formula  symmetry  theory  spin splitting of the valence band [meV]  linear-in-k valence-band spin-splitting parameter [eV Å]  CB spin splitting [meV]  spin-splitting coefficient α for conduction electrons [eV Å]
Rb<sub>4</sub>AuBrCl<sub>2</sub>  I4/mmm  r²SCAN with spin–orbit coupling  0.00  0.00  0.00  0.00